When Ir on Sn's site in rutile SnO2 (space group P42/mnm) (charge +1, spin 1, about D2h symmetry, nucleus: Sn with 6 O at 2.05 to 2.09 Å, 3.21 Å from the atom with the most spin, mean of 2 alike) is calculated with HSE06 (remark: the isotropic part lacks core polarization), the smallest-magnitude ¹¹⁹Sn A-tensor principal component is 60.2 MHz, the principal ¹¹⁹Sn hyperfine coupling constant of intermediate magnitude is 61.4 MHz and the principal ¹¹⁹Sn hyperfine coupling constant of largest magnitude is 63.0 MHz.